Computed values

We ran CCSD(T)//ωB97X-D3(BJ) on gaseous SeO2Br2 (name: dibromodioxoselenium) (remark: not checked against measurements; the ion is at best metastable) and found that its adiabatic ionization energy is 11.12 eV. We ran r²SCAN on an O atom (bonded to 3 In and 1 Zn; 2.64 Å from the defect) at an O vacancy holding one H (charge -1; as H on metal; the missing O was bonded to 2 In and 1 Zn; nearest metals In at 1.9 Å, Zn at 2.1 Å, In at 2.2 Å, In at 3.2 Å and Zn at 3.6 Å) in amorphous In-Zn mixed oxide with a molar In-to-Zn ratio of 1:1 (remark: such values missed their lab check; a learned potential made the glass; the structure isn't a minimum in HSE06; it may ionize in a larger cell; metals trap two of the electrons, and in HSE06 such forms are almost never as stable as charge +1) and found that its quadrupole coupling C_Q of ¹⁷O is 2.16 MHz and its field-gradient asymmetry η is 0.31. When a lone O ad-atom on Ru(0001) is calculated with PBEsol (remark: the same calculation in r2SCAN+rVV10 missed its lab check on barriers), the hopping diffusion barrier in the easiest direction is 0.724 eV. We ran CCSD(T)//ωB97X-D3(BJ) on the ionizing electron–RhCl2(NH2) collision producing RhCl2 + NH2⁺ + 2e in the gas phase (remark: not checked against measurements; some of this molecule's thresholds have a large triples correction; a ground state's spin is unsure) and found that its thermochemical threshold energy at 0 K is 13.44 eV. We ran r2SCAN with HSE06 band edges on an iron-for-strontium substitution in cubic SrTiO3 (Pm-3m) (remark: less sure for a partly filled d or f shell; the host's gap is unsure; this method missed its lab check) and found that its transition level above valence band (+2/+1) is 1.23 eV, its transition level below conduction band (+2/+1) is 2.11 eV, its transition level above valence band (+1/0) is 2.27 eV, its transition level below conduction band (+1/0) is 1.07 eV, its transition level above valence band (0/-1) is 3.16 eV and its transition level below conduction band (0/-1) is 0.17 eV. When SrTiO3 (phase not stated) is measured, the defect level above the valence band is 0.6 eV (for Fe, 973 K, acceptor, approximate). We ran ωB97M(2)//PBE0-D3(BJ) on the gas-phase reaction Al(CH3CH(CH3)O)(CH3)2 → Al(CH3)3 + CH3CHO (remark: not checked against measurements) and found that its reaction enthalpy at 298 K is 178.8 kJ/mol. We ran ωB97X-D3(BJ) on the gas-phase abstraction Pt(MeCp)(CH3)3 + H → Pt(cyclo[C(CH2)CHCHCHCH])(CH3)3 + H2 and found that its C-H distance (reacting bond in the first reactant) is 1.10 Å, its C-H Mayer bond order (reacting bond in the first reactant) is 0.95, its Hirshfeld charge on the Pt in the first reactant is 0.49 e and its Hirshfeld charge on the C at the reaction site in the first reactant is -0.11 e. When the gas-phase dissociative ionization e⁻ + SiCpF → SiCp⁺ + F + 2 e⁻ is calculated with PBE0-D3(BJ)//ωB97X-D3(BJ) (remark: not checked against measurements), the thermochemical threshold energy at 0 K is 11.11 eV. When the aqueous cleavage of the Si-O bond of SiF3-OSiH3 (a cluster model of SiO2) by two HF (3 further explicit waters, etchant at 1 mol/L, its parts already together, associative path) is calculated with r2SCAN-D4/SMD//B3LYP-D4 (remark: this method missed its lab check; the change with temperature is unreliable), the log10 of the Eyring rate per bond in s⁻¹ (80 °C, 1 mol/L of preassociated etchant) is 8.1. When interstitial C at the coincidence interface of Al-terminated θ-CuAl2(001) with TiN(001) (most stable interstitial site, one solute atom per 0.72 nm², matched at 1:4 surface cells, rotated by 0°, TiN strained by 0.3% and 0.3%) is calculated with r²SCAN (remark: not checked against measurements; an idealized interface, with no sites tried inside the TiN), the segregation energy from an interstitial site in bulk CuAl2 (negative if bound) is 0.12 eV. We ran HSE06 on r2SCAN+rVV10 geometries on polar orthorhombic (Pca21) HfO2 with Y on 3.12% of the cation sites and F on 1.56% of the anion sites (stress-free, one quasi-random Hf31YO63F cell) (remark: not checked against measurements) and found that its calculated band gap (counting any defect levels) is 6.11 eV. When MoO2Cl2 adsorbed on a full inhibitor layer of benzotriazole (bound by benzotriazole + NH2* → C6H4N3* + NH3; 3.4 per nm²) on non-crystalline Si3N4 with 4.3 surface NH2 and 4.3 surface NH per square nanometer (1.16 nm² cell, gas at 10 Pa) is calculated with transition-state theory on ωB97M-V//r2SCAN+rVV10 (remark: not checked against measurements; one patch of a glass that a learned potential made; the slab has a lower form; with estimated vibrations), the log10 of the equilibrium fractional coverage by the intact molecule, ignoring reactions (400 °C) is -6.9. We ran r²SCAN on Y-doped wurtzite Al0.67Sc0.33N with Y on 12.5% of cation sites (stress-free, one quasi-random Al26Sc16Y6N48 cell) and found that its static permittivity perpendicular to c (at fixed strain) is 10.45 and its static permittivity along c (at fixed strain) is 15.06. When S substituting for one Al atom at a depth of 5.5 Å in Al-terminated γ-TiAl(110) (indices of the four-atom cell) is calculated with rev-vdW-DF2, the height of S above the clean surface's top atoms is -5.55 Å, the displacement of S from the lattice site is 0.02 Å, the distance from S to the nearest Ti is 2.74 Å, the distance from S to the nearest Al is 2.80 Å, the Bader charge of S is -1.44 e and the largest displacement of a host atom is 0.10 Å. When the reaction 2 As (top layer) → As2(g) + a dimer vacancy (desorption of a group V dimer) at the two atoms of one dimer (bare As and bare As) on clean Si(001)-2×1, strained by +3.0% in its plane, with its top layer of As (2.51 nm² cell) is calculated with rev-vdW-DF2//r2SCAN+rVV10 (remark: not checked against measurements; for the first to leave a perfect terrace), the reaction energy (to the separated products) is 6.02 eV. When a defect pair of an oxygen interstitial and an oxygen interstitial in α-quartz SiO2 (charge 0, spin 1, about C1 symmetry, nucleus: O with 1 O at 1.20 Å, part of the defect, 1.2 Å from the atom with the most spin) is calculated with PBEsol on HSE06 geometries, the isotropic ¹⁷O hyperfine coupling a is -11.3 MHz, the axial ¹⁷O hyperfine coupling b (A∥ = a + 2b) is 41.2 MHz, the quadrupole coupling eQVzz/h of ¹⁷O is -8.63 MHz and the net spin on the atom (in its Voronoi cell) is 0.909 electrons. When Al-doped orthorhombic Pbcn HfO2 with 6.25% of cation sites doped and charge-compensating O vacancies on 1.56% of O sites (clamped to the polar phase's (001) plane at 0% biaxial strain, in its own lowest orientation, one quasi-random Hf30Al2O63 cell) is calculated with r2SCAN+rVV10, the effective coordination number of Al is 5.4, the mean bond length of Al is 1.921 Å, the effective coordination number of Hf is 5.8, the mean bond length of Hf is 2.089 Å, the effective coordination number of O is 2.9 and the mean bond length of O is 2.077 Å. We ran harmonic transition-state theory on r2SCAN+rVV10//rev-vdW-DF2 on the reaction IrF* → Ir* + F* on Al/Ir-terminated IrAl(110) (remark: the same calculation in rev-vdW-DF2 missed its lab check on barriers) and found that its log10 of the forward rate constant in s⁻¹ (200 °C) is 1.5, its log10 of the forward rate constant in s⁻¹ (300 °C) is 3.4, its log10 of the forward rate constant in s⁻¹ (400 °C) is 4.8 and its log10 of the backward rate constant in s⁻¹ (300 °C, per site at unit coverages) is 6.2. When an O atom (bonded to 2 In and 2 Ga; 3.81 Å from the defect) at an O vacancy holding one H (charge +1; as H on metal; the missing O was bonded to 1 In and 2 Ga; nearest metals Ga at 1.7 Å, Ga at 1.9 Å, In at 2.2 Å, Ga at 3.4 Å and In at 3.4 Å) in amorphous phase of In-Ga-Zn-O with 1:4:1 cation stoichiometry is calculated with HSE06 on r2SCAN geometries (remark: such values missed their lab check; a learned potential made the glass), the quadrupole coupling C_Q of ¹⁷O is 2.15 MHz. We ran r2SCAN+rVV10//rev-vdW-DF2 on AlBr3* → AlBr2* + Br* on Mo(110) (remark: the same calculation in rev-vdW-DF2 missed its lab check; the barrier may be too low, as DFT didn't follow the whole path; no saddle, as the path falls straight to the products; a reactant or product has no intact minimum) and found that its energy of the proposed path's top relative to the gas-phase reactant is -3.16 eV. We ran HSE06 (relaxed in HSE06) on F occupying the oxygen site in amorphous 2:1:1 In-Ga-Zn oxide (at an O site originally bonded to Ga at 1.86 Å, Ga at 1.90 Å, In at 2.05 Å) (remark: a learned potential made the glass; not checked against measurements; one site in one model) and found that its reaction energy of filling the O vacancy (negative if favourable) (from ½F2, charge 0 when empty and +1 when filled, Fermi level at the conduction band minimum) is -4.24 eV and its reaction energy of filling the O vacancy (negative if favourable) (from ½F2, charge +2 when empty and +1 when filled, Fermi level at the conduction band minimum) is -4.25 eV. We ran HSE06 on r2SCAN geometries on a Zn atom (neighbours O at 1.96, 2.09 and 2.18 Å; H at 1.54 Å; nearest metal Ga at 3.07 Å; 1.54 Å from the defect) at interstitial H (charge -1; as H on metal; nearest metals Zn at 1.5 Å, Ga at 2.5 Å, Ga at 2.7 Å, In at 2.9 Å and Ga at 3.0 Å) in a-InGaZnO4 (cooling rate 3 K/ps) (remark: such values missed their lab check; a learned potential made the glass; usually not the lowest form at this charge; includes a lasting rearrangement of the glass) and found that its quadrupole coupling C_Q of ⁶⁷Zn is -37.5 MHz and its field-gradient asymmetry η is 0.65. When tricarbonyl(1,3-cyclohexadiene)ruthenium adsorbed on bare TiN(100) (coverage 0.86 per nm², intact) is calculated with rev-vdW-DF2, the shortest bond from adsorbate C to surface Ti is 2.19 Å. We ran LDA on wurtzite Al0.75Sc0.25N with 4.17% of the anions replaced by As (stress-free, one quasi-random Al36Sc12N46As2 cell, single domain) (remark: not checked against measurements) and found that its piezoelectric constant e33 is 2.20 C/m², its piezoelectric constant e31 is -0.68 C/m², its piezoelectric constant e15 is -0.28 C/m² and its piezoelectric constant e31,f of a clamped film is -1.76 C/m².